DFT results

Na₂CdUCl₈ (space group #10) by r²SCAN+U => centre of gravity of the occupied Cl 3p states with respect to the top of the valence band -2.18 eV
C₈H₁₂BrN₃O₃S (space group #4) by r²SCAN+rVV10 => Pugh's ratio B/G 2.73, speed of longitudinal sound waves 3.70 km s⁻¹, shear wave velocity 1.84 km s⁻¹, Debye sound velocity v_D 2.06 km s⁻¹, Debye temperature 288 K, minimal lattice thermal conductivity (k_min) 0.90 W m-1 K-1